Formula	Space group	Method	Calculated minimum direct band gap [eV]
CdZn3TeSSe2	Amm2	hybrid DFT (HSE06)	0.974